w-AlN, Be on the Al site adjacent to Ti on the Al site, charge state -1, total spin 1/2, point group approx. Cs / r2SCAN on HSE06 geometries / net spin on all the Al atoms: 0.07 electrons / net spin on all the Be atoms: 0.00 electrons / net spin on all the N atoms: 0.08 electrons / net spin on all the Ti atoms: 0.85 electrons
alpha-Al2O3 (R-3c), Mn on the Al site, 0 charge state, S = 2, near-C1 symmetry / DD-PBE0 on HSE06 geometries / net spin on all the Al atoms: 0.02 electrons / net spin on all the Mn atoms: 3.75 electrons / net spin on all the O atoms: 0.23 electrons